At the r²SCAN level, Al substituting for Fe (next to 3 Co, 7 Fe and 4 Ge) in Fe4CoGe2 (space group R-3m) (1 in 16) shows a unit cell dimension a of 4.067 Å, a lattice constant c of 17.91 Å, a ⟨d⟩ from the doped site to its 14 NNs of 2.711 Å and a ΔV_atom/V_atom of 0.692 %. According to r²SCAN, Ir substituting for Pd in TiPd2 (space group I4/mmm) (1 in 18) has a unit cell dimension a of 3.231 Å, a lattice constant c of 8.761 Å, a ⟨d⟩ from the doped site to its 14 NNs of 2.909 Å and a ΔV_atom/V_atom of 0.122 %. According to r²SCAN, ordered Si0.5Ge0.5 (space group P63mc) has a unit cell dimension a of 3.906 Å and a lattice constant c of 19.37 Å. At the r²SCAN level, Cu3 P2 Y1 (space group P-3m1) shows a unit cell dimension a of 3.953 Å, a lattice constant c of 6.599 Å, a mass density of 6.349 g/cm3, a ⟨dNN⟩ of 2.456 Å and a shortest interatomic contact of 2.343 Å.